Simulation summary

InSbSTe₂ (space group P1, no. 1), neutral In monovacancy (site 2 of 2), 30-atom cell, from the pure elements / rVV10 (remark: doubtful) / ΔE_f 1.64 eV
Ti4BN2 (space group Cmcm), As substituting for N, 1 in 12 / DFT-r2SCAN / mean density of states in a window of roughly ±0.4 eV centred on E_F 0.454 states/eV per atom
1T-PtTe₂, Sb dopant on a Pt site, 1 in 9 / DFT-r2SCAN (remark: doubtful) / substitution energy 1.56 eV
InGaAlSb₃ (space group Pm, no. 6), Ge dopant on a Sb site (next to 2 Al, 1 Ga and 1 In), 1 in 12 / DFT-HSE06 / calculated max. energy gap near E_F 0.806 eV / calculated highest occupied to lowest unoccupied eigenvalue gap 0.000 eV
ZrSnS₃Se (space group P3m1, no. 156), La dopant on a Zr site (site 2 of 2), 1 in 6 / r2SCAN+D3(BJ) (remark: doubtful) / total magnetic moment per cell 0.375 μB / max. atomic spin moment m_s 0.073 μB
La₂Ag₃CuAl₄ (space group P4̄m2, no. 115), Ga dopant on an Al site (site 2 of 3), 12.5% Ga / DFT-r2SCAN / a 4.439 Å / cell parameter along the c axis 10.53 Å / doped-site bond distance d_avg, averaged over the 4 nearest neighbours 2.640 Å / atomic volume change ΔΩ/Ω_0 -0.164 %
Au₃Sb₂, (0001)-cut slab, about 8 Å thick / WC / calculated energy band gap 0.00 eV
In2Ga3Al3P8 (space group Pm), Ge substituting for In (site 1 of 2), 1 in 4 / SevenNet-l3i5 (machine-learned potential) / substitution energy 0.38 eV
Ge₆S₃SeTe₂ (space group Pm, no. 6), neutral S monovacancy (site 3 of 3), 24-atom cell / DFT-PBEsol / calculated highest occupied to lowest unoccupied eigenvalue gap 0.159 eV
ZrSn₂PtSe₈ (space group C2, no. 5), isolated sheet, 1 layer / r2SCAN+rVV10 / orientationally averaged effective hole mass (harmonic average) 0.383 mₑ
Fe₆Mn₂Co (space group R3̄, no. 148) / PBEsol+SOC / mean density of states in a window of roughly ±0.4 eV centred on E_F 1.128 states/eV per atom / max. atomic spin moment m_s 2.091 μB / magnitude of the largest atomic orbital magnetic moment 0.074 μB / ΔE_mix vs. P3̄m1 Fe₂Co and P3̄m1 Fe₂Mn 7.525 meV per atom
Nb4SiBi2, (100) film, about 10 Å thick (on the ordered crystal's own axes), with V for the outermost Nb / DFT-PBEsol / net spin moment 0.06 Bohr magnetons per atom
PtNi₂Ag₃O₆ (space group C2/m, no. 12), neutral Ag monovacancy (site 1 of 2), 36-atom cell / DFT-HSE06 / total magnetic moment per cell 8 μB / max. atomic spin moment m_s 1.718 μB
BeGeN2 (space group I-42d), (110) surface, 4.4 Å film / DFT-HSE06 / surface formation energy 2.39 J/m^2
K₃TcC₄N₄O₂ (space group P1̄, no. 2), neutral K monovacancy (4-fold site), 28-atom cell / DFT-r2SCAN / mean radial displacement of the defect's first coordination shell (positive outward) 0.236 Å / largest host-atom relaxation distance 0.363 Å
Tl₂CdGeSe₄ (space group I4̄2m, no. 121) / r2SCAN0 / atomic volume 27.8 Å³/atom
Ga₂BiSbO₈ (space group Cmmm, no. 65), (010) surface, 10.0 Å film / DFT-r2SCAN / ionization potential (IP) 7.96 eV
ordered In₀.₅Ga₀.₅P₀.₇₅As₀.₂₅ (space group Pm, no. 6), neutral Ga-on-As antisite (next to 3 Ga and 1 In), 32-atom cell, from the pure elements / TM (remark: doubtful: it includes the strain energy of another functional's geometry) / ΔE_f 1.94 eV
Ce₂N₂Se (space group P3̄m1, no. 164), (101̄1) surface, 15.1 Å film / HSE12s / calculated E_g^dir 1.501 eV
Cs2IrCl4Br2 (space group I4/mmm) / DFT-PBEsol / formation energy per atom -1.24 eV per atom
MgPtPdAg (space group Pmmm, no. 47), neutral Pt-on-Ag antisite, 32-atom cell, from the pure elements / MACE-MPA-0 (machine-learned potential) / ΔE_f -0.41 eV
AgPbAsS₃ (space group P2₁/c, no. 14), Cl dopant on a S site (3-fold site), 1 in 12 / B1WC (remark: doubtful: a missing or small moment may come from starting with too little spin, or none) / calculated max. energy gap near E_F 0.391 eV / calculated highest occupied to lowest unoccupied eigenvalue gap 0.000 eV / total magnetic moment per cell 0.000 μB / max. atomic spin moment m_s 0.000 μB
WC-type ZrTe, Ti dopant on a Zr site, 1 in 18 / DFT-r2SCAN / a 3.799 Å / cell parameter along the c axis 3.859 Å / doped-site bond distance d_avg, averaged over the 6 nearest neighbours 2.874 Å / atomic volume change ΔΩ/Ω_0 -0.580 %
YAl, (001) film, about 11 Å thick, with Si for the outermost Al / DFT-HSE06 / mean density of states in a window of roughly ±0.2 eV centred on E_F 0.634 states/eV per atom
GaAlSe₃, neutral Al monovacancy in a sheet, 60-atom cell / DFT-HSE06 (remark: doubtful) / E_vac − E_CBM 5.94 eV
Cs₂PbBrI₃ (space group Immm, no. 71) / MACE-MPA-0 (machine-learned potential) / formation energy per atom -1.40 eV per atom
Ba4MgAgSn4 (space group Cm) / PET-OMat-S (machine-learned potential) / formation energy per atom -0.58 eV per atom
WSnS₃Se (space group Imm2, no. 44), (110) surface, 15.3 Å film / rev-vdW-DF2 / mean density of states in a window of roughly ±0.2 eV centred on E_F 0.407 states/eV per atom
Ga₂Al₄AsSb₅ (space group P3m1, no. 156) / DSH / calculated max. energy gap near E_F 0.960 eV / calculated highest occupied to lowest unoccupied eigenvalue gap 0.960 eV
RhZn₂Ga (space group P6₃/mmc, no. 194), neutral Rh-on-Ga antisite, 32-atom cell, from the pure elements / DFT-HSE06 (remark: doubtful: it includes the strain energy of another functional's geometry) / ΔE_f -0.41 eV
HfSb (space group P2₁3, no. 198), Nb dopant on a Hf site, 1 in 16 / r2SCAN+SOC / mean density of states in a window of roughly ±0.4 eV centred on E_F 0.386 states/eV per atom
BaAuZnIn (space group R3m), (11-20) surface, 4.5 Å film / DFT-PBEsol / work function φ 3.45 eV